First-principles data

Crystal & Symmetry & Functional & Result \\
\hline
tetragonal Sn4Au3PtLa2 & P-4m2 & DFT (r2SCAN) & mean Bader atomic volume of lanthanum 24.2 Å3; mean Bader atomic volume of platinum 25.2 Å3; mean Bader atomic volume of gold 26.4 Å3; mean Bader atomic volume of tin 22.1 Å3 \\
tetragonal CuNi2Y3 & P4/mmm & DFT (r2SCAN) & mean Bader atomic volume of yttrium 16.0 Å3; mean Bader atomic volume of nickel 23.1 Å3; mean Bader atomic volume of copper 23.7 Å3 \\
tetragonal CuNiZr4 & I422 & DFT (r2SCAN) & mean Bader atomic volume of zirconium 18.8 Å3; mean Bader atomic volume of nickel 18.6 Å3; mean Bader atomic volume of copper 18.1 Å3 \\
tetragonal AgSc2Si2 & P4/mbm & DFT (r2SCAN) & mean Bader atomic volume of scandium 11.5 Å3; mean Bader atomic volume of silver 23.0 Å3; mean Bader atomic volume of silicon 21.5 Å3 \\